Computed values

r2SCAN predicts that monoclinic ordered Rb$_{0.5}$K$_{0.5}$FeO$_{2}$ in P2$_{1}$, no. 4 has a net moment of 0.00 μB/atom.
r2SCAN predicts that cubic HfRuOsSi in F-43m, no. 216 has an energy of formation of -0.69 eV/atom.
r2SCAN predicts that Co3Ga in Fm-3m has a volume of 11.4 Å³/atom.
r2SCAN predicts that rhombohedral CsRb$_{2}$Ag$_{3}$Sb$_{2}$ in R-3m, no. 166 (no spin) has a theoretical least direct gap of 1.61 eV.